At the LAK on r2SCAN geometries level, an O atom (bonded to 2 In, 1 Ga and 1 Zn at 1.86 to 2.23 Å) in amorphous InGaZnO4 of low density (5.53 g/cm³) (defect-free, quenched sample 6) (remark: such values missed their lab check; a learned potential made the glass) shows a ¹⁷O quadrupolar coupling constant C_Q of -2.02 MHz.